{"formula": "rhombohedral Ca2N (dicalcium nitride)", "sg": "R-3m", "case": "(11-20) slab, 7.1 Å thick film", "xc": "WC", "remark": "doubtful: it includes the strain energy of another functional's geometry", "specific surface energy [J m-2]": 0.84}
{"formula": "monoclinic GeSiN2O", "sg": "P21", "case": "(100) slab, 14.4 Å thick film", "xc": "HSEsol", "computed band gap [eV]": 4.48}